Computed values

We ran HSE06 hybrid DFT on Ba3 Ga3 Mn3 Pd2 Pt1 (Cm) (remark: doubtful: it includes the strain energy of another functional's geometry) and found that its BaPdMnGa–BaPtMnGa mixing energy (R3m endmembers as reference) is 0.411 meV/atom.